ZrGaGe (space group Cmcm) by r2SCAN meta-GGA → interband ε2 at 0.5 eV 38, interband ε2 at 0.75 eV 27, interband ε2 at 1 eV 23, interband ε2 at 1.25 eV 19, interband ε2 at 1.5 eV 18, interband ε2 at 2 eV 20